Calculated properties

When the carbon–oxygen complex (C_{Al}–O_{i}) in alpha-aluminium oxide (R-3c) (defect charge 0, electron spin 1/2, point symmetry ~C1) is calculated with r²SCAN on HSE06 geometries (remark: this charge is never the stable one), the total spin population on the Al atoms is -0.01 electrons, the total spin population on the C atoms is 0.06 electrons and the total spin population on the O atoms is 0.95 electrons.